Computed values

Q: What does PBEsol give for FeNi6Pd (space group P-6m2)?
A: The density of states within about 0.4 eV of the Fermi level is 1.216 states/eV per atom, the spin polarisation near the Fermi level is -62.87 % and the largest spin moment on one atom is 2.907 μB.

Q: What does SOGGA give for the (110) surface of TiCoAgAl (space group P4mm) (12.1 Å film)?
A: The density of states within about 0.2 eV of the Fermi level is 0.798 states/eV per atom.

Q: What does PBEsol give for Au substituting for Cu in AgCuNiSn (space group Ama2) (1 in 8)?
A: The density of states within about 0.4 eV of the Fermi level is 0.432 states/eV per atom.

Task: estimate the PBEsol result for the (110) facet of FeTaZr2 (space group P4mm) (4.4 Å thin film).
Answer: surface energy 1.87 J/m²